* Zr₅Tl intermetallic (#189): AM05 (remark: doubtful: it includes the strain energy of another functional's geometry) enthalpy of formation 0.0 eV atom⁻¹
* Sn4HfZr3S12 (Pm): r²SCAN enthalpy of formation -1.3 eV atom⁻¹
* vanadium tungsten silicide (V₆WSi) (#200): HSE enthalpy of formation -0.3 eV atom⁻¹
* LaZnGa intermetallic (#186): HSE (remark: doubtful: it includes the strain energy of another functional's geometry) enthalpy of formation -0.6 eV atom⁻¹
* scandium manganese iron carbide (ScMnFe₂C) (#123): HSE (remark: doubtful: it includes the strain energy of another functional's geometry) enthalpy of formation 0.2 eV atom⁻¹
* FeCu₂ intermetallic (#11): BEEF-vdW (remark: not the ground state; doubtful: it includes the strain energy of another functional's geometry) enthalpy of formation 0.2 eV atom⁻¹
* Ti₃Cu intermetallic (#221): MACE-MPA-0 (machine-learned potential) enthalpy of formation 0.0 eV atom⁻¹
* MgPt₂ intermetallic (#227): HSE (remark: doubtful: it includes the strain energy of another functional's geometry) enthalpy of formation -0.6 eV atom⁻¹